| compound | symmetry | case | theory | result |
|---|---|---|---|---|
| ScCuSSe | #12 | - | r2SCAN | mean atomic volume 20 Å^3/atom |
| Sb3Ga3N5As | #156 | (0001) biaxial strain, ε = -0.5% | r²SCAN+D3(BJ) | perpendicular strain ε⊥ along the (0001) normal 0.267 % |